Computed values

r2SCAN run on Sc2Fe3Ga4 (Cmc21) finished: volume = 15.5 Å³ per atom
r²SCAN+U run on CaFeO(AsO4) (C2/c) finished: net moment = 0.00 μB per atom
HSE06 run on CuAl3P2Se2 (P-4m2) finished: calculated least direct gap = 1.89 eV
HSE06 run on CaMo2O4 (I-4m2) finished: energy of formation = -2.06 eV per atom